formula	space group	system	theory	remark	formation enthalpy [eV]
ordered LaFeGe0.5Si0.5	No. 99	neutral vacancy on the germanium sublattice, 24-atom cell, from the pure elements	DFT-PBEsol	-	3.84
Nb2GaN	P63/mmc	neutral Ar interstitial, 32-atom cell, from the pure elements	DFT-HSE06	doubtful: it includes the strain energy of another functional's geometry	8.59
lanthanum titanium trioxide	No. 2	neutral interstitial lanthanum, 30-atom cell, from the pure elements	MS0	doubtful: it includes the strain energy of another functional's geometry	1.31
intermetallic HfRh4NiZn2	No. 123	neutral vacancy on the zinc sublattice (site 2 of 2), 32-atom cell, from the pure elements	DFT-r2SCAN	-	3.19
intermetallic Ta3Ni2	No. 139	neutral vacancy on the tantalum sublattice (14-fold site), 25-atom cell, Ta-rich	DFT-PBEsol	-	3.08
ordered YSc0.5In0.5N2	No. 12	neutral vacancy on the yttrium sublattice (site 2 of 2), 32-atom cell, from the pure elements	AM05	doubtful: it includes the strain energy of another functional's geometry	8.75
ordered Ga0.5Al0.5P0.25As0.75	No. 38	neutral vacancy on the arsenic sublattice (site 1 of 2), 32-atom cell, from the pure elements	MACE-MPA-0 (machine-learned potential)	-	3.01
TaSnPtS6	-	neutral S vacancy (next to 1 Ta) in a sheet, 27-atom cell, from the pure elements	DFT-r2SCAN	doubtful: it includes the strain energy of another functional's geometry	1.66
intermetallic La2Ir3Ga	No. 166	neutral gallium-on-iridium antisite defect, 24-atom cell, from the pure elements	PET-OMAD-S (machine-learned potential)	-	-0.04
intermetallic MgYScAl	No. 216	neutral vacancy on the magnesium sublattice, 32-atom cell, from the pure elements	DFT-PBEsol	-	0.88
Cd6SSe4Te	No. 8	neutral tellurium-on-selenium antisite defect (site 1 of 4), 36-atom cell, from the pure elements	DFT-HSE06	doubtful: it includes the strain energy of another functional's geometry	0.51
intermetallic BaIr	No. 194	neutral vacancy on the barium sublattice, 32-atom cell, Ba-rich	DFT-PBEsol	-	3.19